DFT results

Calculations on tetragonal AsNSc2 (P4/mmm, No. 123) with revTPSS (remark: doubtful: it includes the strain energy of another functional's geometry) yield an energy of mixing from ScN and ScAs in the Fm-3m structure of 537.4 meV/atom.